compound  case  theory  remark  quadrupole coupling C_Q of ¹¹⁵In [MHz]
amorphous InGaZnO₄ cooled from the melt at 3 K/ps  In atom (bonded to 5 O and 1 H; to 6 O without the defect; 1.96 Å from the defect) at an O vacancy holding two H (charge +2; as one H on metal and a hydroxyl; the missing O was bonded to 2 In and 1 Zn; nearest metals In at 2.1 Å, Zn at 2.1 Å, In at 2.2 Å, Ga at 2.9 Å and Zn at 3.4 Å)  HSE06 on r²SCAN geometries  such values missed their lab check, which had only other elements; a learned potential made the glass; the sign means little, as η is near 1  183